Crystal; Symmetry; Method; Average volume per atom [A^3/atom]
Ca₂Mg₁₀Al₃Ga; C2; HSE; 24
NaLiMn₂Cl₆; R3; SevenNet-0 (machine-learned potential); 23
Ge₂BiSb₃Te₈; Pm; r2SCAN+rVV10; 32
KRhSe₂; P3̄m1; GGA-PBEsol; 23
YCu₂Ga₂; P4/nmm; r²SCAN; 17
GaAl₂Sb₃; Cc; HSE; 29
Hf₃TaNb₂C₆; C2/m; PET-MAD-S 1.6 (machine-learned potential); 12
In₂AlGaO₆; Cm; rev-vdW-DF2; 13
Tl₃In₃Ga₂C₆; Pm; PET-MAD-S 1.6 (machine-learned potential); 17
BaPt₂Au₃; P6/mmm; SG4; 20
SnSiO4; Pc; GGA-PBEsol; 18
Zr₅C₂N₃; I4/mmm; MACE-MPA-0 (machine-learned potential); 13
Ti8Cd3Cu; C2/m; r²SCAN; 17
BaPt₄In₆; I4̄2m; GGA-PBEsol; 23
Mg₃AuZn₂; P4/mmm; r²SCAN; 17
La₂AgAu; Pmn2₁; r²SCAN; 28